First-principles data

clean Ru(0001) surface, (1,3-cyclohexadiene)(p-cymene)ruthenium adsorbed on a full inhibitor layer of acetic acid (bound by AcOH → C2H3O2* + ½ H2; 7.6 per nm²), slab cell with a surface area of 1.57 nm²
functional: optB88-vdW//r²SCAN+rVV10
remark: not checked against measurements
energy change on adsorption of the intact molecule (negative if bound): -0.74 eV

amorphous Si₃N₄ film surface with NH₂ and NH site densities of 4.3 and 4.3 nm⁻², respectively, hydridodimethylaluminium adsorbed, slab cell with a surface area of 1.16 nm²
functional: ωB97M-V//r²SCAN+rVV10
remark: not checked against measurements; one patch of a glass that a learned potential made; the slab has a lower form
energy change on adsorption of the intact molecule (negative if bound): -1.88 eV

clean W(110) surface, benzotriazole adsorbed, slab cell with a surface area of 1.13 nm²
functional: RPBE//r²SCAN+rVV10
remark: not checked against measurements
energy change on adsorption of the intact molecule (negative if bound): -1.42 eV

SiOCH model surface of methylated a-SiO₂ (2.8 Si-CH₃/nm², 1.4 OH/nm²), butylamine adsorbed, slab cell with a surface area of 1.45 nm²
functional: HSE06-D3(BJ)//r²SCAN+rVV10
remark: not checked against measurements; one patch of a glass that a learned potential made; the slab may have a lower form
energy change on adsorption of the intact molecule (negative if bound): -1.12 eV

OH-terminated amorphous HfO₂ (6.7 OH nm⁻²), tetrakis(dimethylamido)molybdenum adsorbed, slab cell with a surface area of 1.19 nm²
functional: rev-vdW-DF2//r²SCAN+rVV10
remark: not checked against measurements; a structure isn't fully relaxed; one patch of a glass that a learned potential made
energy change on adsorption of the intact molecule (negative if bound): -0.99 eV

clean Mo(110) surface, Mo(CO)6 adsorbed on a full inhibitor layer of trimethylamine (bound by NMe3 → C3H8N* + ½ H2; 3.3 per nm²), slab cell with a surface area of 1.54 nm²
functional: r²SCAN+rVV10
remark: not checked against measurements; it binds more strongly between the inhibitors
energy change on adsorption of the intact molecule (negative if bound): -0.51 eV

amorphous Al2O3 with 7.2 OH per nm², Mo(CO)6 adsorbed on a full inhibitor layer of pivalic acid (bound by tBuCOOH + OH* → C5H9O2* + H2O; 3.6 per nm²), 1.11 nm² cell
functional: rev-vdW-DF2//r²SCAN+rVV10
remark: not checked against measurements; one patch of a glass that a learned potential made; the slab has a lower form
energy change on adsorption of the intact molecule (negative if bound): -0.30 eV